Calculated properties

AlGaO2S2Zn in C2 was studied in DFT-HSE06, where its lowest optical-branch frequency at the BZ center (negative for an imaginary mode) equals 109.6 cm⁻¹.
ScAlN2 in R-3m (-2.4% uniaxial strain along [11-20]) was studied in DFT-r2SCAN, where its lowest optical-branch frequency at the BZ center (negative for an imaginary mode) equals 212.7 cm⁻¹, its average lattice thermal conductivity at 300 K equals 29.33 W/m·K, its in-plane (⊥ c) lattice thermal conductivity at 300 K equals 29.42 W/m·K, its c-axis κ_lat at 300 K equals 29.16 W/m·K and its directionally averaged lattice thermal conductivity at 300 K without isotope scattering equals 29.34 W/m·K.